{"compound": "tetragonal PbS2Sr", "space_group": "P4/mmm", "method": "r2SCAN, of the electrons alone, at long wavelengths", "n": 2.940, "double refraction": 0.026}